{"compound": "Ag2InO2", "space_group": "R-3m", "method": "r²SCAN", "enthalpy of formation [eV per atom]": -0.9}
{"compound": "CsGa3Te4", "space_group": "P2/m", "method": "HSE", "calculated minimum direct band gap [eV]": 1.37}
{"compound": "Co2Pt2N", "space_group": "I4/mmm", "method": "r²SCAN", "maximum on-site magnetic moment [Bohr magnetons]": 1.73, "saturation magnetisation μ_0M_s [T]": 0.77, "magnitude of the spin polarization at the Fermi level [%]": 34, "energetic preference for ferromagnetism over the lowest-lying alternative ordering [meV per magnetic atom]": 13}
{"compound": "LiMgSiS (0001) surface", "space_group": "R-3m", "method": "r²SCAN", "ionization potential [eV]": 1.5}